First-principles data

| compound | symmetry | system | method | result |
|---|---|---|---|---|
| monoclinic PbSnO3 (lead metastannate) | C2/m, no. 12 | +1.5% biaxial strain in the (001) plane, other dimensions held | r²SCAN+rVV10 | mean distance to the nearest neighbour 2.100 Å; shortest distance from Sn to its first shell of neighbours 2.039 Å; longest distance from Sn to its first shell of neighbours 2.179 Å |
| monoclinic C14H10 | P21, no. 4 | at 4 GPa | r²SCAN+D3(BJ) | longest distance from H to its first shell of neighbours 1.083 Å; change in volume -16.71 % |
| Hf4Ru3Co | Pmmm | - | optPBE-vdW | net magnetic moment 0.09 μB per atom |
| triclinic ZnSnGePAs | P1, no. 1 | +2% biaxial strain in the (001) plane | LDA | energy relative to the unstrained cell 6.987 meV/atom; mean in-plane stress, positive in tension 2.577 GPa |
| rhombohedral V8Ga4BC3 | R3m, no. 160 | +0.8% biaxial strain in the (0001) plane | PBEsol | volume 11.9 Å³ per atom |
| Cr2BiTe6 | P-31m | spins ferromagnetic | PBEsol | volume 27.4 Å³ per atom |
| trigonal CdHgZn4Se6 | P3m1, no. 156 | - | r2SCAN | calculated smallest direct gap 0.691 eV |
| PbZnTe2 | P4/mmm | - | LAK | density of states within about 0.2 eV of the Fermi level 0.288 states/eV per atom |